the aqueous cleavage of the Mo-O bond of MoO2(OH)-OMoO2OH (a cluster model of MoO3) by HF, 3 further explicit waters, etchant at 1 mol/L, a path on which the metal first binds the new group / DLPNO-CCSD(T)/CBS//B3LYP-D4 plus ωB97M-V/SMD solvation (remark: this method missed its lab check; the change with temperature is unreliable; the metal has fewer neighbors than in many solids, so may react far more easily than its film; the metal may hold too few waters; ωB97M-V's barriers on metals are below measured ones; forms with a further bridge, which can be much lower, were left out) / log10 of the pseudo-first-order Eyring rate constant per bond in s⁻¹ at 80 °C and 1 mol/L etchant: 6.0